We ran r2SCAN shifted to the HSE06 gap on tetragonal Al₂CuAgS₄ (space group I4̄2m) and found that its refractive index in the long-wavelength limit is 2.32, its electronic dielectric constant is 5.40, its index of refraction at 589 nm is 2.43, its double refraction at long wavelengths is 0.074, its birefringence at 589 nm is 0.082 and its direct absorption edge (α = 1 μm⁻¹) is 2.66 eV.

When rhombohedral RhCdF₆ (space group R3̄) is calculated with r2SCAN shifted to the HSE06 gap, the ordinary-ray index of refraction at a wavelength of 589 nm is 1.81 and the n (E ∥ c, λ = 589 nm) is 1.96.

When CsZnUTe3 (space group Cmcm) is calculated with r2SCAN+rVV10, the N_V (300 K) is 8.8e+19 per cm³, the VB1–VB2 splitting in the spin channel of the VBM is 0.00 eV and the energy offset to the valence-band maximum of the other spin channel is 1.51 eV.

We ran r²SCAN on MnCoGe (space group P4/nmm) and found that its magnitude of the Co quadrupole coupling constant is 9.46 MHz, its highest NQR transition frequency for Co is 2.03 MHz, its main component V_zz of the EFG tensor at Ge is -3.17 ×10²¹ V/m², its Ge quadrupolar asymmetry parameter η_Q is 0.00, its magnitude of the Ge quadrupole coupling constant is 15.0 MHz and its highest NQR transition frequency for Ge is 2.50 MHz.

When monoclinic MnCoBi₂O₆ (space group C2/c) is calculated with r2SCAN+U, the magnetization M is 0.60 Bohr magnetons per atom.

When orthorhombic YLaO₃ (space group Ibca) is calculated with r2SCAN shifted to the HSE06 gap, the refractive index in the long-wavelength limit is 1.92, the electronic dielectric constant is 3.70, the index of refraction at 589 nm is 1.96, the double refraction at long wavelengths is 0.009, the birefringence at 589 nm is 0.011 and the Abbe coefficient is 39.

We ran r2SCAN+rVV10 on C12H12O6P2 (space group P21/c) and found that its electron DOS mass m_de is 5.9 m0, its electron effective density of states (Nc) at 300 K is 3.6e+20 per cm³, its ΔE to next CB is 0.04 eV, its effective hole mass is 4.6 m0, its valence-band density-of-states effective mass is 3.4 m0 and its N_V (300 K) is 1.6e+20 per cm³.

We ran r²SCAN on tetragonal RhRu₄Zr₅ (space group P4/mmm) and found that its worst-axis ρ_0λ is 20.8 ×10⁻¹⁶ Ω m².